We ran RPBE ΔSCF on r2SCAN+rVV10 geometries on a surface Pt atom (bonded to 9 Pt, and to Cl of the adsorbate; level with the adsorbate-free surface's top heavy atom; one of 4 alike) beside the adsorbed product of the step BCl3 → BCl2* + Cl* on bare Pt(111) (coverage 0.94 per nm²) (remark: its lab check passed, but had no case like this; the program warned about the relaxation's electronic state; the product may have lower forms) and found that its core-level Pt 4f7/2 binding energy (from the Fermi level, calibrated to one measured line) is 70.98 eV and its core-level Pt 4f7/2 binding-energy shift (relative to the substrate's own line) is -0.08 eV.